DFT results

Formula & System & Functional & Remark & Quadrupole coupling C_Q of ¹¹⁵In [MHz] \\
\hline
reduced-density amorphous InGaZnO$_4$ (ρ = 5.53 g cm⁻³) & In atom (bonded to 5 O; 3.85 Å from the defect) at an O vacancy holding one H (charge +1; as H on metal; the missing O was bonded to 1 In and 2 Zn; nearest metals Zn at 1.5 Å, Zn at 1.6 Å, In at 2.5 Å, Ga at 2.9 Å and Zn at 3.4 Å) & HSE06 on r²SCAN geometries & such values missed their lab check, which had only other elements; a learned potential made the glass & -210 \\